Relaxed structures from a DFT study of WO(C6H6) adsorbed on W(110)

They can include metastable forms and reference structures, such as a clean host or a free molecule. Learned potentials proposed many of the starting structures, and made any amorphous part.

A slab (C6H6OW65), relaxed in rev-vdW-DF2 with the first 32 atoms held:
78
Lattice="10.9878 0 0 -3.6626 10.3594 0 0 0 25" pbc="T T F"
W 0 0 6
W 2.747 0 6
W 5.494 0 6
W 8.241 0 6
W -0.916 2.59 6
W 1.831 2.59 6
W 4.578 2.59 6
W 7.325 2.59 6
W -1.831 5.18 6
W 0.916 5.18 6
W 3.663 5.18 6
W 6.41 5.18 6
W -2.747 7.769 6
W 0 7.769 6
W 2.747 7.769 6
W 5.494 7.769 6
W 0.916 1.295 8.243
W 3.663 1.295 8.243
W 6.41 1.295 8.243
W 9.156 1.295 8.243
W 0 3.885 8.243
W 2.747 3.885 8.243
W 5.494 3.885 8.243
W 8.241 3.885 8.243
W -0.916 6.475 8.243
W 1.831 6.475 8.243
W 4.578 6.475 8.243
W 7.325 6.475 8.243
W -1.831 9.064 8.243
W 0.916 9.064 8.243
W 3.663 9.064 8.243
W 6.41 9.064 8.243
W 8.242 0.045 10.446
W 0.004 -0.001 10.485
W 5.49 0.005 10.505
W -0.914 2.594 10.489
W 1.85 2.575 10.497
W 4.601 2.588 10.481
W 7.326 2.61 10.469
W 0.902 5.159 10.456
W 3.656 5.18 10.488
W 6.38 5.199 10.514
W 9.151 5.184 10.49
W 0.001 7.76 10.486
W 2.749 7.76 10.487
W 5.489 7.779 10.495
W 8.237 7.77 10.495
W -0.906 10.337 10.489
W 0.879 1.316 12.643
W 9.153 1.298 12.632
W -0.005 3.893 12.643
W 2.724 3.892 12.621
W 5.471 3.874 12.646
W 8.234 3.879 12.639
W 1.783 6.44 12.649
W -0.936 6.468 12.649
W 3.702 9.108 12.627
W 6.433 9.082 12.644
W 7.321 6.484 12.662
W -1.84 9.072 12.667
W 3.656 1.293 12.765
W 6.418 1.283 12.759
W 0.911 9.009 12.786
W 4.609 6.445 12.923
W 2.849 7.884 14.616
C -0.088 10.11 14.687
C 5.11 1.712 14.849
O 4.268 6.633 14.84
C 3.744 1.195 14.92
C 6.269 0.826 14.993
H -1.087 9.737 14.984
C 1.035 9.21 15.11
H 5.222 2.761 15.159
H 7.134 1.311 15.459
H 2.994 1.736 15.501
C 2.328 9.807 15.514
H 0.639 8.406 15.757
H 2.562 9.706 16.595

A slab (C6H6OW65), relaxed in rev-vdW-DF2 with the first 32 atoms held:
78
Lattice="10.9878 0 0 -3.6626 10.3594 0 0 0 25" pbc="T T F"
W 0 0 6
W 2.747 0 6
W 5.494 0 6
W 8.241 0 6
W -0.916 2.59 6
W 1.831 2.59 6
W 4.578 2.59 6
W 7.325 2.59 6
W -1.831 5.18 6
W 0.916 5.18 6
W 3.663 5.18 6
W 6.41 5.18 6
W -2.747 7.769 6
W 0 7.769 6
W 2.747 7.769 6
W 5.494 7.769 6
W 0.916 1.295 8.243
W 3.663 1.295 8.243
W 6.41 1.295 8.243
W 9.156 1.295 8.243
W 0 3.885 8.243
W 2.747 3.885 8.243
W 5.494 3.885 8.243
W 8.241 3.885 8.243
W -0.916 6.475 8.243
W 1.831 6.475 8.243
W 4.578 6.475 8.243
W 7.325 6.475 8.243
W -1.831 9.064 8.243
W 0.916 9.064 8.243
W 3.663 9.064 8.243
W 6.41 9.064 8.243
W 8.21 7.738 10.447
W 2.763 0.004 10.518
W 5.47 0.004 10.497
W -0.905 2.581 10.482
W 1.846 2.583 10.508
W 4.59 2.604 10.48
W 7.331 2.605 10.457
W -1.823 5.173 10.486
W 0.916 5.181 10.489
W 3.657 5.196 10.495
W 6.398 5.183 10.496
W 0.001 7.763 10.483
W 2.728 7.789 10.506
W 5.479 7.782 10.492
W 4.569 10.358 10.491
W 7.321 10.35 10.501
W 9.131 1.34 12.632
W 8.258 3.896 12.624
W 7.307 6.457 12.63
W -1.836 8.909 12.569
W 0.861 1.315 12.727
W 6.427 1.344 12.66
W 0.011 3.868 12.669
W 2.735 3.941 12.66
W 5.48 3.909 12.661
W -0.912 6.444 12.656
W 1.803 6.495 12.663
W 4.562 6.495 12.667
W 3.692 9.041 12.679
W 6.399 9.097 12.717
W 3.652 1.395 12.822
W 0.903 9.096 12.842
O -2.939 9.921 14.089
C 2.464 9.921 14.547
W -1.031 10.258 14.597
C 5.445 1.943 14.72
C 6.543 0.98 14.771
H 3.299 9.212 14.826
H 5.699 2.98 15.021
C 1.175 9.495 15.221
C 4.14 1.49 15.3
H 7.426 1.173 15.389
H 1.203 8.505 15.686
H 3.595 2.291 15.811
C 4.149 0.184 15.988
H 3.939 0.09 17.058

A slab (C6H6OW65), relaxed in rev-vdW-DF2 with the first 32 atoms held:
78
Lattice="10.9878 0 0 -3.6626 10.3594 0 0 0 25" pbc="T T F"
W 0 0 6
W 2.747 0 6
W 5.494 0 6
W 8.241 0 6
W -0.916 2.59 6
W 1.831 2.59 6
W 4.578 2.59 6
W 7.325 2.59 6
W -1.831 5.18 6
W 0.916 5.18 6
W 3.663 5.18 6
W 6.41 5.18 6
W -2.747 7.769 6
W 0 7.769 6
W 2.747 7.769 6
W 5.494 7.769 6
W 0.916 1.295 8.243
W 3.663 1.295 8.243
W 6.41 1.295 8.243
W 9.156 1.295 8.243
W 0 3.885 8.243
W 2.747 3.885 8.243
W 5.494 3.885 8.243
W 8.241 3.885 8.243
W -0.916 6.475 8.243
W 1.831 6.475 8.243
W 4.578 6.475 8.243
W 7.325 6.475 8.243
W -1.831 9.064 8.243
W 0.916 9.064 8.243
W 3.663 9.064 8.243
W 6.41 9.064 8.243
W -0.923 10.315 10.445
W 5.5 0.003 10.508
W 8.235 0.023 10.479
W -0.91 2.589 10.501
W 1.834 2.582 10.496
W 4.594 2.598 10.488
W 7.323 2.6 10.498
W -1.827 5.173 10.494
W 0.93 5.168 10.499
W 3.666 5.172 10.506
W 6.42 5.197 10.467
W -0.004 7.756 10.471
W 2.722 7.774 10.472
W 5.471 7.779 10.498
W 8.236 7.763 10.488
W 7.318 10.358 10.487
W 3.61 1.242 12.623
W -0.913 6.476 12.642
W 1.83 6.503 12.638
W 4.604 6.502 12.626
W 7.343 6.473 12.644
W 6.451 9.048 12.641
W -1.832 9.064 12.63
W 0.889 1.292 12.662
W 9.175 1.293 12.666
W 0.032 3.888 12.671
W 5.549 3.9 12.68
W 8.248 3.896 12.656
W 3.676 9.061 12.74
W 6.446 1.302 12.799
W 2.733 3.925 12.777
W 0.895 9.066 12.756
O 4.047 4.191 14.33
W 4.618 2.308 14.566
C 7.392 0.122 14.699
C 2.183 8.531 14.827
C 3.565 9.026 14.891
H 8.393 0.486 14.997
H 2.061 7.461 15.072
C 1.055 9.41 15.07
C 6.288 1.001 15.211
H 4.301 8.48 15.485
H 0.165 8.92 15.476
C 5.005 0.409 15.618
H 6.703 1.786 15.869
H 4.742 0.521 16.685

A slab (C6H6OW65), relaxed in rev-vdW-DF2 with the first 32 atoms held:
78
Lattice="10.9878 0 0 -3.6626 10.3594 0 0 0 25" pbc="T T F"
W 0 0 6
W 2.747 0 6
W 5.494 0 6
W 8.241 0 6
W -0.916 2.59 6
W 1.831 2.59 6
W 4.578 2.59 6
W 7.325 2.59 6
W -1.831 5.18 6
W 0.916 5.18 6
W 3.663 5.18 6
W 6.41 5.18 6
W -2.747 7.769 6
W 0 7.769 6
W 2.747 7.769 6
W 5.494 7.769 6
W 0.916 1.295 8.243
W 3.663 1.295 8.243
W 6.41 1.295 8.243
W 9.156 1.295 8.243
W 0 3.885 8.243
W 2.747 3.885 8.243
W 5.494 3.885 8.243
W 8.241 3.885 8.243
W -0.916 6.475 8.243
W 1.831 6.475 8.243
W 4.578 6.475 8.243
W 7.325 6.475 8.243
W -1.831 9.064 8.243
W 0.916 9.064 8.243
W 3.663 9.064 8.243
W 6.41 9.064 8.243
W 2.737 0.007 10.491
W 5.489 0.002 10.492
W 10.972 0.014 10.494
W 1.81 2.602 10.495
W 4.569 2.592 10.481
W 7.325 2.551 10.462
W 10.061 2.594 10.497
W 0.915 5.2 10.482
W 3.662 5.183 10.484
W 6.419 5.172 10.495
W 9.147 5.183 10.509
W -2.738 7.77 10.491
W 0.011 7.79 10.459
W 2.75 7.764 10.491
W 5.517 7.754 10.498
W 4.572 10.337 10.46
W 6.393 1.284 12.628
W 2.753 3.899 12.633
W 5.463 3.867 12.639
W -1.833 9.091 12.644
W 0.905 9.061 12.647
W 3.667 9.071 12.641
W 6.413 9.079 12.632
W 0.927 1.311 12.679
W 3.645 1.303 12.662
W 8.177 3.848 12.671
W -0.862 6.526 12.663
W 1.853 6.482 12.651
W 4.578 6.471 12.651
W 9.126 1.286 12.769
W -0.024 3.93 12.778
W 7.309 6.521 12.88
C -0.237 2.27 14.561
W 9.02 5.147 14.728
H 0.557 1.515 14.846
C 9.347 1.832 14.87
O 7.618 6.337 14.857
H 1.161 3.927 15.027
C 0.098 3.647 15.066
H 9.306 0.908 15.474
C 8.519 2.931 15.476
H 7.451 2.716 15.572
C -0.566 4.184 16.248
C 9.107 3.739 16.507
H -0.011 4.819 16.939
H 8.535 4.109 17.362

A slab (C6H6OW65), relaxed in rev-vdW-DF2 with the first 32 atoms held:
78
Lattice="10.9878 0 0 -3.6626 10.3594 0 0 0 25" pbc="T T F"
W 0 0 6
W 2.747 0 6
W 5.494 0 6
W 8.241 0 6
W -0.916 2.59 6
W 1.831 2.59 6
W 4.578 2.59 6
W 7.325 2.59 6
W -1.831 5.18 6
W 0.916 5.18 6
W 3.663 5.18 6
W 6.41 5.18 6
W -2.747 7.769 6
W 0 7.769 6
W 2.747 7.769 6
W 5.494 7.769 6
W 0.916 1.295 8.243
W 3.663 1.295 8.243
W 6.41 1.295 8.243
W 9.156 1.295 8.243
W 0 3.885 8.243
W 2.747 3.885 8.243
W 5.494 3.885 8.243
W 8.241 3.885 8.243
W -0.916 6.475 8.243
W 1.831 6.475 8.243
W 4.578 6.475 8.243
W 7.325 6.475 8.243
W -1.831 9.064 8.243
W 0.916 9.064 8.243
W 3.663 9.064 8.243
W 6.41 9.064 8.243
W 0.018 0.003 10.491
W 2.763 0.018 10.461
W -0.913 2.591 10.487
W 1.823 2.592 10.492
W 4.583 2.583 10.492
W 7.331 2.578 10.485
W 0.898 5.189 10.485
W 3.646 5.163 10.456
W 6.379 5.166 10.467
W 9.141 5.184 10.504
W -0.008 7.774 10.501
W 2.767 7.758 10.483
W 5.509 7.764 10.501
W 8.236 7.771 10.526
W 1.844 10.349 10.491
W 4.599 10.343 10.491
W 3.674 1.308 12.642
W 9.181 1.302 12.638
W 2.747 3.887 12.637
W 5.495 3.858 12.624
W 1.84 6.468 12.624
W 0.988 9.08 12.634
W 0.928 1.319 12.654
W 6.434 1.283 12.661
W 8.234 3.837 12.654
W -0.01 3.906 12.662
W 7.292 6.376 12.721
W 3.675 9.069 12.671
W -1.797 9.185 12.666
W 4.554 6.431 12.752
W -0.882 6.476 12.758
W 6.445 9.053 12.791
O -1.093 7.922 14.295
C 4.906 8.24 14.551
W 8.057 7.761 14.73
H 3.936 8.747 14.838
C 4.916 6.763 14.857
H 6.018 10.076 15.146
C 6.083 8.981 15.151
H 6.4 5.213 15.411
C 6.256 6.295 15.367
H 4.082 6.443 15.503
C 6.723 8.457 16.351
C 6.832 7.047 16.453
H 7.12 9.138 17.104
H 7.379 6.571 17.271

A slab (C6H6OW65), relaxed in rev-vdW-DF2 with the first 32 atoms held:
78
Lattice="10.9878 0 0 -3.6626 10.3594 0 0 0 25" pbc="T T F"
W 0 0 6
W 2.747 0 6
W 5.494 0 6
W 8.241 0 6
W -0.916 2.59 6
W 1.831 2.59 6
W 4.578 2.59 6
W 7.325 2.59 6
W -1.831 5.18 6
W 0.916 5.18 6
W 3.663 5.18 6
W 6.41 5.18 6
W -2.747 7.769 6
W 0 7.769 6
W 2.747 7.769 6
W 5.494 7.769 6
W 0.916 1.295 8.243
W 3.663 1.295 8.243
W 6.41 1.295 8.243
W 9.156 1.295 8.243
W 0 3.885 8.243
W 2.747 3.885 8.243
W 5.494 3.885 8.243
W 8.241 3.885 8.243
W -0.916 6.475 8.243
W 1.831 6.475 8.243
W 4.578 6.475 8.243
W 7.325 6.475 8.243
W -1.831 9.064 8.243
W 0.916 9.064 8.243
W 3.663 9.064 8.243
W 6.41 9.064 8.243
W -0.897 2.615 10.445
W 2.73 7.743 10.445
W 0.008 0.004 10.494
W 2.748 0.01 10.474
W 8.238 0.002 10.488
W 1.836 2.589 10.494
W 4.599 2.575 10.51
W 7.332 2.587 10.498
W 0.917 5.179 10.492
W 3.665 5.175 10.494
W 6.4 5.175 10.474
W 9.141 5.191 10.5
W -0.015 7.78 10.5
W 5.493 7.761 10.494
W 8.23 7.777 10.485
W 1.836 10.353 10.498
W 0.929 1.317 12.645
W 3.662 1.29 12.649
W -0.01 3.888 12.639
W 5.498 3.886 12.649
W 8.231 3.893 12.633
W 1.825 6.483 12.639
W 4.562 6.454 12.645
W 0.905 9.07 12.633
W 9.185 1.329 12.662
W 2.746 3.885 12.663
W -0.88 6.449 12.666
W 7.309 6.473 12.75
W 3.64 9.026 12.662
W -1.836 9.079 12.749
W 6.389 9.079 12.81
W 6.382 1.314 12.919
W 8.234 0.005 14.606
C -2.041 7.262 14.653
O 6.708 1.083 14.856
H -1.154 6.631 14.913
C 7.656 6.625 14.933
C 6.49 7.464 14.876
C -1.865 8.691 14.932
C -3.041 9.515 14.876
C 6.579 8.944 14.966
H 0.714 0.193 15.223
H 5.542 7.034 15.222
H 7.617 5.668 15.456
H -0.974 9.041 15.457
H 5.974 9.375 15.839

A slab (C6H6OW65), relaxed in rev-vdW-DF2 with the first 32 atoms held:
78
Lattice="10.9878 0 0 -3.6626 10.3594 0 0 0 25" pbc="T T F"
W 0 0 6
W 2.747 0 6
W 5.494 0 6
W 8.241 0 6
W -0.916 2.59 6
W 1.831 2.59 6
W 4.578 2.59 6
W 7.325 2.59 6
W -1.831 5.18 6
W 0.916 5.18 6
W 3.663 5.18 6
W 6.41 5.18 6
W -2.747 7.769 6
W 0 7.769 6
W 2.747 7.769 6
W 5.494 7.769 6
W 0.916 1.295 8.243
W 3.663 1.295 8.243
W 6.41 1.295 8.243
W 9.156 1.295 8.243
W 0 3.885 8.243
W 2.747 3.885 8.243
W 5.494 3.885 8.243
W 8.241 3.885 8.243
W -0.916 6.475 8.243
W 1.831 6.475 8.243
W 4.578 6.475 8.243
W 7.325 6.475 8.243
W -1.831 9.064 8.243
W 0.916 9.064 8.243
W 3.663 9.064 8.243
W 6.41 9.064 8.243
W 5.505 0.006 10.497
W 8.241 0.009 10.479
W -0.91 2.585 10.495
W 1.835 2.582 10.513
W 4.585 2.611 10.454
W 7.326 2.591 10.495
W 0.903 5.178 10.464
W 3.643 5.186 10.505
W 6.405 5.182 10.492
W 9.153 5.18 10.492
W 8.222 7.748 10.452
W 0 7.761 10.492
W 2.742 7.778 10.48
W 5.473 7.782 10.505
W -3.66 10.355 10.501
W -0.904 10.356 10.492
W 6.42 1.329 12.638
W -0.028 3.912 12.633
W 2.727 3.908 12.647
W 5.488 3.895 12.638
W 7.318 6.499 12.637
W 3.713 1.303 12.686
W 9.176 1.305 12.655
W 8.231 3.896 12.663
W 1.823 6.445 12.735
W -0.933 6.473 12.655
W 4.615 6.452 12.67
W -1.856 9.049 12.681
W 6.394 9.087 12.653
W 0.876 1.344 12.772
W 0.927 9.054 12.779
W 3.657 9.08 12.772
O 2.237 1.707 14.314
W -0.818 10.238 14.601
C 3.431 7.245 14.654
C 0.963 7.403 14.809
C 2.148 6.579 14.905
H 4.325 6.624 14.917
C 2.391 9.472 14.911
C 3.586 8.671 14.954
C 1.038 8.88 14.955
H 0.017 6.962 15.155
H 6.126 0.15 15.257
H 2.116 5.645 15.469
H 4.459 9.027 15.503
H 0.367 9.234 15.856
